Simulation summary

PBEsol on HSE06 geometries gives substitutional Mn on the Si site (Mn_Si) in 3C-SiC (space group F-43m, No. 216) (3C polytype, charge -2, spin 5/2, about Td symmetry, nucleus: Mn with 4 C at 2.06 Å, part of the defect and with the most spin) (remark: transition-metal guests' couplings missed their lab check; the orbital term is left out, and may be large) a ⁵⁵Mn isotropic hyperfine coupling constant of -48.5 MHz and an A_aniso(⁵⁵Mn) (A∥ = A_iso + 2A_aniso) of 0.00 MHz.

HSE gives substitutional Mn on the Sn site (Mn_Sn) in tetragonal rutile SnO2 (charge -1, spin 2, about C2h symmetry, nucleus: Mn with 6 O at 1.95 to 2.12 Å, part of the defect and with the most spin) (remark: transition-metal guests' couplings missed their lab check; the orbital term is left out, and may be large) a ⁵⁵Mn isotropic hyperfine coupling constant of -148 MHz and an A_aniso(⁵⁵Mn) (A∥ = A_iso + 2A_aniso) of -31.3 MHz.

DD-PBE0 on HSE06 geometries predicts that substitutional Mn on the Zr site (Mn_Zr) in monoclinic ZrO2 (charge -1, spin 2, about C1 symmetry, nucleus: Mn with 6 O at 1.89 to 2.28 Å, part of the defect and with the most spin) (remark: transition-metal guests' couplings missed their lab check; the orbital term is left out, and may be large) has a ⁵⁵Mn isotropic hyperfine coupling constant of -124 MHz and an A_aniso(⁵⁵Mn) (A∥ = A_iso + 2A_aniso) of 30.1 MHz.

r2SCAN on HSE06 geometries gives substitutional Mn on the Ti site (Mn_Ti) in rutile TiO2 (space group P42/mnm, No. 136) (charge -2, spin 5/2, about D2h symmetry, nucleus: Mn with 6 O at 2.07 to 2.11 Å, part of the defect and with the most spin) (remark: transition-metal guests' couplings missed their lab check; the orbital term is left out, and may be large) a ⁵⁵Mn isotropic hyperfine coupling constant of -124 MHz and an A_aniso(⁵⁵Mn) (A∥ = A_iso + 2A_aniso) of 1.10 MHz.

DD-PBE0 on HSE06 geometries gives a Mn–Ca defect pair (Mn_Ga–Ca_Ga) in hexagonal GaN (charge 0, spin 3/2, about Cs symmetry, nucleus: Mn with 4 N at 1.77 to 1.93 Å, part of the defect and with the most spin) (remark: transition-metal guests' couplings missed their lab check; the orbital term is left out, and may be large) a ⁵⁵Mn isotropic hyperfine coupling constant of -86.6 MHz and an A_aniso(⁵⁵Mn) (A∥ = A_iso + 2A_aniso) of -42.2 MHz.

HSE predicts that substitutional Mn on the Zn site (Mn_Zn) in zincite (ZnO) (charge 0, spin 5/2, about C3v symmetry, nucleus: Mn with 4 O at 2.03 to 2.04 Å, part of the defect and with the most spin) (remark: transition-metal guests' couplings missed their lab check; the orbital term is left out, and may be large) has a ⁵⁵Mn isotropic hyperfine coupling constant of -138 MHz and an A_aniso(⁵⁵Mn) (A∥ = A_iso + 2A_aniso) of -0.05 MHz.

r2SCAN on HSE06 geometries predicts that Mn on Si's site in zinc-blende SiGe (space group F-43m) (an ordered alloy, charge -1, spin 2, about Cs symmetry, nucleus: Mn with 4 Ge at 2.46 to 2.52 Å, part of the defect and with the most spin) (remark: transition-metal guests' couplings missed their lab check; may be spin-contaminated; the orbital term is left out, and may be large) has a ⁵⁵Mn isotropic hyperfine coupling constant of 8.86 MHz and an A_aniso(⁵⁵Mn) (A∥ = A_iso + 2A_aniso) of -9.26 MHz.